First-principles data

YAsTe [Pnma], holes by HSE06 + spin-orbit coupling -> Seebeck coefficient at 900 K (doping 1e+21 per cm³) 8 μV/K
lead titanium oxide (PbTi3O7) [No. 11], Mn-for-Ti substitution, site 2e, (x, y, z) = (0.55, 0.25, 0.9), μ limit with the lowest defect E_form by r2SCAN with HSE06 band edges (remark: further charges may be stable) -> formation energy with Fermi level in mid gap 0.25 eV
ScFeBC [No. 129] by r2SCAN + spin-orbit coupling -> orbital moments (spins along c, Sc) -0.001 μB, orbital moments (spins along c, Fe) 0.039 μB, orbital moments (spins along a, Sc) -0.003 μB, orbital moments (spins along a, Fe) 0.055 μB
alpha-cristobalite AlPO4 by r2SCAN meta-GGA (remark: signs depend on the cell's orientation) -> Pockels coefficient (r41) -0.30 pm/V, Pockels coefficient (r52) -0.20 pm/V, Pockels coefficient (r63) -0.04 pm/V
barium lanthanum tin sulfide (Ba2LaSnS5) [No. 36], holes in the valence band by r2SCAN + spin-orbit coupling (remark: The undoped crystal's own electrons and holes change the coefficient by 10 μV/K or more up to 10²¹ per cm³ at 300 K, up to 10²¹ at 600 K and up to 10²¹ at 900 K, and the second set's often at heavier doping and lower temperature too. Those values, of which some even have their sign reversed, hang on the overlap, and on giving electrons and holes the same relaxation time. r2SCAN can close a real gap. HSE06 gives these bands no gap) -> Seebeck coefficient at 300 K (doping 1e+19 per cm³) 2 μV/K, Seebeck coefficient at 300 K (doping 1e+20 per cm³) 2 μV/K
FePd8Ga2 intermetallic [No. 12] by r2SCAN + spin-orbit coupling -> orbital moments (spins along b, Fe) 0.061 μB, orbital moments (spins along [0.28 0 1], Fe) 0.067 μB
Cu3N [Pm-3m], Cd on Cu's site, in equilibrium with the phases into which the crystal would decompose by r2SCAN with HSE06 band edges (remark: further charges may be stable) -> formation energy with Fermi level in mid gap 0.75 eV
YAuZn4 [Cmcm], 197Au Mössbauer spectrum by r2SCAN meta-GGA -> quadrupole splitting (Au) -1.99 mm/s, field gradient Vzz (Au) -18.3 ×10²¹ V/m², field gradient's asymmetry (Au) 0.39
PdAg2Au intermetallic [No. 123] by r2SCAN meta-GGA -> field gradient Vzz (Au) 8.84 ×10²¹ V/m², field gradient's asymmetry (Au) 0.00, quadrupole coupling size (Au) 117 MHz, highest NQR line (Au) 58.5 MHz
In2Te2S [No. 12] by r2SCAN + spin-orbit coupling -> undoped conductivity over relaxation time (best conducting, 600 K) 1.5e-05 ×10¹⁸ per Ω m s, undoped conductivity over relaxation time (second, 600 K) 3.8e-06 ×10¹⁸ per Ω m s
Cr6AlSn intermetallic [No. 148] by r2SCAN + spin-orbit coupling -> orbital moments (spins along c, Cr) -0.010 μB, orbital moments (spins along a, Cr) -0.011 μB
calcium bismuth oxide (CaBi2O6) [No. 136], holes in the valence band by r2SCAN + spin-orbit coupling (remark: The undoped crystal's own electrons and holes change the coefficient by 10 μV/K or more up to 10¹⁹ per cm³ at 300 K, up to 10²⁰ at 600 K and up to 10²¹ at 900 K, and the second set's often at heavier doping and lower temperature too. Those values, of which some even have their sign reversed, hang on the gap, and on giving electrons and holes the same relaxation time. r2SCAN usually makes a gap too narrow. HSE06 gives these bands a gap of 0.99 eV) -> Seebeck coefficient at 900 K (doping 1e+20 per cm³) 1 μV/K
Pu2(CN2)N2 [No. 164] by r2SCAN meta-GGA -> magnetisation 0.91 T
ScIr2B2 [I4/mmm] by r2SCAN meta-GGA -> quadrupole coupling size (Ir) 511 MHz, highest NQR line (Ir) 255 MHz, field gradient Vzz (B) -0.10 ×10²¹ V/m², quadrupole coupling size (B) 0.102 MHz, highest NQR line (B) 0.051 MHz
palladium platinum telluride (Pd4Pt4Te) [No. 139] by r2SCAN meta-GGA -> field gradient's asymmetry (Pd) 0.23, field gradient Vzz (Pt) 9.37 ×10²¹ V/m², field gradient's asymmetry (Pt) 0.31
Pt5Ge [C2/m] by r2SCAN meta-GGA -> lowest plasmon 23.60 eV
indium-tellurium-selenium glass (5 at.% In, 40 at.% Te and 55 at.% Se) by r2SCAN meta-GGA -> static dielectric constant 17.340
Fe5IrPt4 [Pmmm] by r2SCAN meta-GGA -> field gradient Vzz (Ir) -6.92 ×10²¹ V/m², field gradient's asymmetry (Ir) 0.68, quadrupole coupling size (Ir) 137 MHz, highest NQR line (Ir) 73.3 MHz
indium sulfide (In2S3) [No. 36] by r2SCAN + spin-orbit coupling -> undoped carriers of each sign (900 K) 1.6e+15 per cm³
Ba4Nb2TeO12 [R3m], Ti on Nb's site, site 3a at 0 0 0.29, in the growth that favours it most by r2SCAN with HSE06 band edges -> formation energy with Fermi level in mid gap 0.09 eV
Y2IrPd intermetallic [No. 123] by r2SCAN meta-GGA -> field gradient Vzz (Ir) 4.79 ×10²¹ V/m², field gradient's asymmetry (Ir) 0.00, quadrupole coupling size (Ir) 94.5 MHz, highest NQR line (Ir) 47.3 MHz
radium europium bismuth oxide (Ra2EuBiO6) [No. 12] by HSE06 hybrid DFT -> calculated least direct gap 3.47 eV
cerium nickel osmium silicide (Ce2Ni3OsSi4) [No. 115], 189Os nuclear gamma resonance (NGR) spectrum by r2SCAN meta-GGA -> field gradient's asymmetry (Os) 0.00
titanium iron antimonide (Ti5FeSb3) [No. 193] by r2SCAN + spin-orbit coupling -> magnetic anisotropy constant 0.18 MJ/m³, magnetic anisotropy energy 0.18 meV per magnetic atom